{"formula": "CaTeMoO6", "sg": "P-42_1m, No. 113", "xc": "HSE06", "median energy of the optical transitions [eV]": 8.368}
{"formula": "Ti6Pb2O", "sg": "P-3m1, No. 164", "xc": "r2SCAN", "lattice constant a [Å]": 5.977, "lattice constant c [Å]": 4.809}
{"formula": "Co2Pd6Ni", "sg": "Fmmm", "case": "(100) surface, 5.7 Å film", "xc": "r2SCAN", "work function [eV]": 4.71}
{"formula": "Mn3N2 (0001)", "sg": "R-3c, No. 167", "case": "d_slab = 6.8 Å", "xc": "r2SCAN+rVV10", "density of states within about 0.2 eV of the Fermi level [states/eV per atom]": 0.493, "spin polarisation near the Fermi level [%]": 35.72, "largest spin moment on one atom [μB]": 3.502}